Task: estimate the r²SCAN result for MgO₂Sr [Pnma].
Answer: calculated energy band gap 4.38 eV

Q: What does HSE give for HfLa₃Mg₃O₁₂Ta [Fddd]?
A: The calculated smallest direct gap is 5.90 eV.

Q: What does r2SCAN+rVV10 give for the (100) Li₃SbSe₄ surface [Pna2₁]?
A: The ionization energy is 5.61 eV.

Q: What does a learned potential, on slabs that it relaxed and DFT didn't give for Bi₂Co₂Fe₄Ga [Cmcm]?
A: The mean surface energy γ of the equilibrium morphology (slabs relaxed by ML force field, not by DFT) is 1.03 J m⁻², the area fraction of the dominant facet family in the Wulff shape (MLIP-relaxed slabs, no DFT relaxation) is 55 %, the equilibrium crystal shape (ECS) flatness (slabs relaxed by ML potential, not DFT) is 1.23, the elongation of the Wulff polyhedron based on surface slabs relaxed by a machine-learned force field instead of DFT is 1.48 and the Wulff shape sphericity (MLIP-relaxed slabs, no DFT relaxation) is 0.89.

Task: estimate the r2SCAN+rVV10 result for BiLa₂O₂ [Cmcm].
Answer: bulk modulus K 64 GPa

Task: estimate the r²SCAN result for Be₈BiGe₈P₁₅ [P1].
Answer: bulk modulus K 87 GPa

Q: What does evGW0 give for BrCl₅Mg₂Rb₂ [P4/mmm]?
A: The calculated energy band gap is 6.95 eV.

Q: What does DD-r2SCANH with spin-orbit coupling give for AsCa₄HfS₂₃Sc₇Zr₄ [P1]?
A: The DD-r²SCANH direct–fundamental gap difference Eg,dir − Eg is 0.05 eV.